{"compound": "rhombohedral ordered In0.5Ga0.5AlO3", "space_group": "R3", "method": "LDA", "remark": "doubtful: it includes the strain energy of another functional's geometry", "excess enthalpy over a mechanical mixture of R3c GaAlO3 and R3c InAlO3 [meV/atom]": 16.97}